{"formula": "diamond cubic Si", "sg": "Fd-3m", "case": "interstitial Pt, neutral", "xc": "DFT-PBEsol", "remark": "from a small supercell, whose images affect the defect strongly; rough, as an atom is too loosely held to be harmonic; rough, as it relaxed to another structure than r2SCAN's; that move may be an artifact of one k-point; rough, as its distortion may be an artifact of one k-point", "k_stretch(Pt–Si) for the nearest Si [eV/Å²]": 6.9, "radial force constant k_r between Pt and each of the 2nd to 3rd closest neighbouring Si atoms [eV/Å²]": 6.2, "radial spring constant between platinum and the 4th to 6th closest silicon atoms [eV/Å²]": 5.3, "spring constant along the line from platinum to the 7th closest silicon atom [eV/Å²]": 0.1}